DFT results

- Sr₂C₁₂HF [P6̄m2]: DFT (r2SCAN) ρ 3.29 g/cm3
- PbBa₂ [C2/m]: hybrid DFT (HSE06) ρ 6.09 g/cm3, energy relative to competing phases 44 meV/atom
- InMn₂TlTe₄ [Ima2]: r2SCAN+rVV10 ρ 5.47 g/cm3, energy relative to competing phases 80 meV/atom, cohesion energy 3.18 eV per atom
- Sc4Se3S2 [R-3m]: r2SCAN+rVV10 ρ 4.19 g/cm3, energy relative to competing phases 116 meV/atom, cohesion energy 5.41 eV per atom, DOS at the Fermi level 0.38 per eV per atom
- Cu₃GeTa₂NbO₁₁ [C222₁]: r2SCAN+U ρ 7.37 g/cm3, energy relative to competing phases 34 meV/atom
- Nd3HgHf3SbO14 [P3121]: DFT (r2SCAN) ρ 8.38 g/cm3, energy relative to competing phases -17 meV/atom
- WV₅Si₂ [P4̄m2]: DFT (r2SCAN) ρ 7.82 g/cm3, cohesion energy 5.56 eV per atom, DOS at the Fermi level 1.134 per eV per atom
- Mn₃PbBa₃O₁₀ [Cmc2₁]: DFT (r2SCAN) ρ 6.64 g/cm3, energy relative to competing phases 45 meV/atom, cohesion energy 5.18 eV per atom
- Nb₂TaLiNa₂O₆ [P6̄m2]: DFT (r2SCAN) ρ 6.79 g/cm3, energy relative to competing phases 24 meV/atom, cohesion energy 5.95 eV per atom
- trimanganese silicide [I4/mmm]: DFT (r2SCAN) ρ 6.66 g/cm3, energy relative to competing phases -31 meV/atom, cohesion energy 3.87 eV per atom, DOS at the Fermi level 0.40 per eV per atom [lab value: Mn3Si (high temperature form): density = 6.6 g/cm³ (pycnometry)]
- Pd₂Ra₅Rb₂Te₂ [P3̄m1]: r2SCAN+rVV10 ρ 5.02 g/cm3, energy relative to competing phases 81 meV/atom, cohesion energy 3.00 eV per atom, DOS at the Fermi level 0.55 per eV per atom
- SnCuSc [F4̄3m]: hybrid DFT (HSE06) ρ 6.30 g/cm3
- Cs4HfSe4 [P-43n]: r2SCAN+rVV10 ρ 4.50 g/cm3, energy relative to competing phases -34 meV/atom, cohesion energy 3.85 eV per atom
- Pt₂Ir [P6₃/mmc]: DFT (r2SCAN) ρ 21.58 g/cm3, energy relative to competing phases 93 meV/atom, cohesion energy 6.07 eV per atom, DOS at the Fermi level 1.53 per eV per atom
- Ti₄Co₃CaO₁₂ [R3]: r2SCAN+U ρ 4.83 g/cm3, energy relative to competing phases 32 meV/atom
- RbSnCl3 [Pnma]: r2SCAN+rVV10 ρ 3.56 g/cm3, energy relative to competing phases 1 meV/atom, cohesion energy 3.33 eV per atom